formula	symmetry	case	method	remark	result
Ta3Nb2TiC6	P1	neutral C interstitial, 24-atom cell, from the pure elements	r²SCAN+SOC	doubtful: it includes the strain energy of another functional's geometry	ΔEf 5.26 eV
Sr2CaPt6PdB2	C2/m	aluminum replacing platinum, 1/18 substitution	PBEsol	-	density of electronic states g(E) within roughly 0.4 eV on either side of the Fermi level 0.309 states/eV per atom
Ba5Ca (010) surface	Amm2	film 6.4 angstroms in thickness	LDA	doubtful: the cells may differ in a second way, such as a distortion that only some of them made, so their differences needn't come from the stated change	γ_surf 0.67 J/m^2
LaIrSbO	P4/nmm	(100) surface, 12.6 Å film	vdW-DF-C09	-	work function φ 3.31 eV